crystal & space group & system & method & result & experiment \\
\hline
As5P3Zn4 & P1, #1 & - & r2SCAN & strong-absorption onset (α = 10 μm⁻¹) 2.136 eV; optical reflectance for 589 nm light 36.84 %; index of refraction n for 589 nm light 4.045; k at 589 nm 0.406; index of refraction n for 193 nm light 1.713; k at 193 nm 2.571 & - \\
Hf2MgN4Zn & C2, #5 & - & r2SCANh & strong-absorption onset (α = 10 μm⁻¹) 4.507 eV; optical reflectance for 589 nm light 17.22 %; index of refraction n for 589 nm light 2.419; k at 589 nm 0.000; index of refraction n for 193 nm light 2.793; k at 193 nm 1.541 & - \\
BeAg2SiTe4 & I-4 & - & LAK & strong-absorption onset (α = 10 μm⁻¹) 2.032 eV; optical reflectance for 589 nm light 35.64 %; index of refraction n for 589 nm light 3.814; k at 589 nm 0.727; index of refraction n for 193 nm light 1.655; k at 193 nm 2.035 & - \\
As2Ca2CsRb & P4mm, #99 & - & PBEsol & strong-absorption onset (α = 10 μm⁻¹) 2.111 eV; optical reflectance for 589 nm light 31.57 %; index of refraction n for 589 nm light 3.501; k at 589 nm 0.457; index of refraction n for 193 nm light 0.980; k at 193 nm 1.234 & - \\
CdKNaPbS4 & C2, #5 & - & TASK & strong-absorption onset (α = 10 μm⁻¹) 2.464 eV; optical reflectance for 589 nm light 17.98 %; index of refraction n for 589 nm light 2.473; k at 589 nm 0.002; index of refraction n for 193 nm light 2.139; k at 193 nm 0.763 & - \\
BaPbS4Sr & P21/m, #11 & - & r2SCAN & strong-absorption onset (α = 10 μm⁻¹) 2.577 eV; optical reflectance for 589 nm light 20.95 %; index of refraction n for 589 nm light 2.651; k at 589 nm 0.289; index of refraction n for 193 nm light 2.058; k at 193 nm 1.614 & - \\
Ag2LiS3SeV & Cm, #8 & - & PBEsol & strong-absorption onset (α = 10 μm⁻¹) 1.748 eV; optical reflectance for 589 nm light 23.81 %; index of refraction n for 589 nm light 2.616; k at 589 nm 0.811; index of refraction n for 193 nm light 1.900; k at 193 nm 1.182 & - \\
BiOS2Sb & Cmc21, #36 & - & mBJ & strong-absorption onset (α = 10 μm⁻¹) 2.521 eV; optical reflectance for 589 nm light 31.10 %; index of refraction n for 589 nm light 3.516; k at 589 nm 0.138; index of refraction n for 193 nm light 1.329; k at 193 nm 2.106 & - \\
O11PbTa2V2 & R-3m, #166 & - & rSCAN & strong-absorption onset (α = 10 μm⁻¹) 3.766 eV; optical reflectance for 589 nm light 15.59 %; index of refraction n for 589 nm light 2.305; k at 589 nm 0.000; index of refraction n for 193 nm light 1.993; k at 193 nm 1.448 & - \\
IrP8Rh3 & P1, #1 & - & PBEsol & strong-absorption onset (α = 10 μm⁻¹) 1.389 eV; optical reflectance for 589 nm light 47.10 %; index of refraction n for 589 nm light 4.995; k at 589 nm 1.352; index of refraction n for 193 nm light 1.779; k at 193 nm 2.361 & - \\
Au2O3Si & Cc, #9 & - & r2SCAN & strong-absorption onset (α = 10 μm⁻¹) 3.051 eV; optical reflectance for 589 nm light 18.16 %; index of refraction n for 589 nm light 2.482; k at 589 nm 0.086; index of refraction n for 193 nm light 1.922; k at 193 nm 1.022 & - \\
Cu3LiTe4Zr & P-43m, #215 & - & PBEsol0 & strong-absorption onset (α = 10 μm⁻¹) 3.326 eV; optical reflectance for 589 nm light 23.04 %; index of refraction n for 589 nm light 2.846; k at 589 nm 0.000; index of refraction n for 193 nm light 2.166; k at 193 nm 1.873 & - \\
As3Mg2Sb & Cmc21, #36 & - & PBEsol & strong-absorption onset (α = 10 μm⁻¹) 1.220 eV; optical reflectance for 589 nm light 32.86 %; index of refraction n for 589 nm light 3.230; k at 589 nm 1.163; index of refraction n for 193 nm light 1.331; k at 193 nm 2.327 & - \\
In2CrO6 & I-42m & - & HSE06 & strong-absorption onset (α = 10 μm⁻¹) 3.700 eV; optical reflectance for 589 nm light 15.92 %; index of refraction n for 589 nm light 2.328; k at 589 nm 0.000; index of refraction n for 193 nm light 1.814; k at 193 nm 1.259 & - \\
Ge2MgO3 & C2/m, #12 & - & r2SCANh & strong-absorption onset (α = 10 μm⁻¹) 3.501 eV; optical reflectance for 589 nm light 14.63 %; index of refraction n for 589 nm light 2.239; k at 589 nm 0.000; index of refraction n for 193 nm light 1.883; k at 193 nm 1.287 & - \\
NaS2Sb & C2/m, #12 & - & LAK & strong-absorption onset (α = 10 μm⁻¹) 2.249 eV; optical reflectance for 589 nm light 33.76 %; index of refraction n for 589 nm light 3.757; k at 589 nm 0.236; index of refraction n for 193 nm light 1.136; k at 193 nm 2.347 & - \\
Sn2Pb3STe4 & Imm2 & - & mBJ & strong-absorption onset (α = 10 μm⁻¹) 1.323 eV; optical reflectance for 589 nm light 59.11 %; index of refraction n for 589 nm light 5.000; k at 589 nm 3.593; index of refraction n for 193 nm light 1.231; k at 193 nm 1.715 & - \\
BaO2 & Pnma, #62 & - & r2SCAN & strong-absorption onset (α = 10 μm⁻¹) 4.369 eV; optical reflectance for 589 nm light 8.407 %; index of refraction n for 589 nm light 1.817; k at 589 nm 0.000; index of refraction n for 193 nm light 2.104; k at 193 nm 0.166 & BaO2 (I4/mmm): refractive index 1.85 (at 589 nm, greatest principal value) \\
BaIn4O8Sr & Pm, #6 & - & r2SCAN & strong-absorption onset (α = 10 μm⁻¹) 3.923 eV; optical reflectance for 589 nm light 11.37 %; index of refraction n for 589 nm light 2.017; k at 589 nm 0.000; index of refraction n for 193 nm light 2.063; k at 193 nm 0.651 & - \\
ZrTi3O8 & Pm & - & r2SCAN & strong-absorption onset (α = 10 μm⁻¹) 3.468 eV; optical reflectance for 589 nm light 18.27 %; index of refraction n for 589 nm light 2.493; k at 589 nm 0.000; index of refraction n for 193 nm light 2.284 & - \\
AlB2BaGaO7 & R3, #146 & - & HSE06 & strong-absorption onset (α = 10 μm⁻¹) 7.902 eV; optical reflectance for 589 nm light 4.658 %; index of refraction n for 589 nm light 1.550; k at 589 nm 0.000; index of refraction n for 193 nm light 1.742; k at 193 nm 0.030 & - \\
BeCdMg4S3Te3 & Cm, #8 & - & r2SCAN & strong-absorption onset (α = 10 μm⁻¹) 3.856 eV; optical reflectance for 589 nm light 17.82 %; index of refraction n for 589 nm light 2.461; k at 589 nm 0.000; index of refraction n for 193 nm light 2.209; k at 193 nm 2.049 & - \\
C3Ca3Se & P-6m2, #187 & - & rSCAN & strong-absorption onset (α = 10 μm⁻¹) 2.281 eV; optical reflectance for 589 nm light 24.73 %; index of refraction n for 589 nm light 2.978; k at 589 nm 0.028; index of refraction n for 193 nm light 2.065; k at 193 nm 1.498 & - \\
ZrTiO4 & Pmc21 & - & TASK & strong-absorption onset (α = 10 μm⁻¹) 4.151 eV; optical reflectance for 589 nm light 13.74 %; index of refraction n for 589 nm light 2.178; k at 589 nm 0.000; index of refraction n for 193 nm light 2.157; k at 193 nm 0.711 & ZrTiO4 (Pbcn): refractive index 2.2 (film, at 500 nm) \\
Mg8N4H3F & R-3m & - & PBEsol & strong-absorption onset (α = 10 μm⁻¹) 3.020 eV; optical reflectance for 589 nm light 18.89 %; index of refraction n for 589 nm light 2.533; k at 589 nm 0.102; index of refraction n for 193 nm light 1.841; k at 193 nm 1.570 & - \\
Li2S4SiZn & C2, #5 & - & HSE06 & strong-absorption onset (α = 10 μm⁻¹) 5.197 eV; optical reflectance for 589 nm light 14.79 %; index of refraction n for 589 nm light 2.250; k at 589 nm 0.000; index of refraction n for 193 nm light 3.058; k at 193 nm 1.393 & - \\
GaAl5As6 & P-4m2 & neutral Ga-on-Al antisite (site 2 of 3), 48-atom cell & mTASK & strong-absorption onset (α = 10 μm⁻¹) 3.725 eV; optical reflectance for 589 nm light 21.71 %; index of refraction n for 589 nm light 2.745; k at 589 nm 0.000; index of refraction n for 193 nm light 2.081; k at 193 nm 2.894 & - \\
AlInN2O2Zn2 & Pc, #7 & - & PBEsol & strong-absorption onset (α = 10 μm⁻¹) 2.738 eV; optical reflectance for 589 nm light 17.80 %; index of refraction n for 589 nm light 2.405; k at 589 nm 0.330; index of refraction n for 193 nm light 2.180; k at 193 nm 1.008 & - \\
tetragonal S2Si & I-42d, #122 & W(Si), sublattice concentration 1/8 & r2SCAN & strong-absorption onset (α = 10 μm⁻¹) 2.739 eV; optical reflectance for 589 nm light 19.94 %; index of refraction n for 589 nm light 2.614; k at 589 nm 0.002; index of refraction n for 193 nm light 2.469; k at 193 nm 1.631 & - \\
Lu4Te3S4 & C2/m & - & HSE06 & strong-absorption onset (α = 10 μm⁻¹) 2.224 eV; optical reflectance for 589 nm light 30.58 %; index of refraction n for 589 nm light 3.469; k at 589 nm 0.130; index of refraction n for 193 nm light 2.165; k at 193 nm 1.903 & - \\
O14PbSrTi6 & Pm, #6 & - & r2SCAN0 & strong-absorption onset (α = 10 μm⁻¹) 5.374 eV; optical reflectance for 589 nm light 13.94 %; index of refraction n for 589 nm light 2.191; k at 589 nm 0.000; index of refraction n for 193 nm light 2.897; k at 193 nm 1.263 & - \\
O6Se2Te & P21/c, #14 & - & HSE06 & strong-absorption onset (α = 10 μm⁻¹) 3.358 eV; optical reflectance for 589 nm light 15.34 %; index of refraction n for 589 nm light 2.288; k at 589 nm 0.000; index of refraction n for 193 nm light 2.012; k at 193 nm 0.990 & - \\